tetragonal VRh3Ga2 (P4/mmm) | r²SCAN | a-axis lattice constant: 2.855 Å | c-axis length: 9.933 Å | mass per unit volume: 10.23 g/cc | average distance from each atom to its closest neighbor: 2.597 Å | smallest interatomic separation: 2.582 Å